Computed values

ωB97X-D3(BJ) run on transition state of the gas-phase addition Ta((CH3)3CN)(N(CH3)2)3 + CH3OH → Ta((CH3)3CNH)(N(CH3)2)3(CH3O), on the singlet potential energy surface finished: absolute frequency of the imaginary mode = 1416 cm-1, Hirshfeld partial charge summed over the first reactant's atoms = 0.09 e
ωB97X-D3(BJ) run on the transition state of the gas-phase protolysis MoF6 + N2H4 → Mo(NH2NH)F5 + HF, singlet path finished: absolute frequency of the imaginary mode = 186 cm-1, Hirshfeld partial charge summed over the first reactant's atoms = -0.17 e
ωB97X-D3(BJ) run on TS(MoO₂Br₂ + H₂ → Mo(OH)₂Br₂, gas-phase addition), on the singlet potential energy surface finished: absolute frequency of the imaginary mode = 2049 cm-1, length of the extra molybdenum-hydrogen bond connecting the two reaction partners = 2.39 Å, Mo-H Mayer bond order (extra bond between the reactants) = 0.18, Hirshfeld partial charge summed over the first reactant's atoms = -0.10 e
ωB97X-D3(BJ) run on the transition state of the gas-phase ligand exchange AlH(CH3)2 + SiH2I2 → Al(CH3)2I + SiH3I, singlet path finished: absolute frequency of the imaginary mode = 203 cm-1, length of the extra aluminum-silicon bond connecting the two reaction partners = 2.96 Å, Al-Si Mayer bond order (extra bond between the reactants) = 0.18, Hirshfeld partial charge summed over the first reactant's atoms = 0.01 e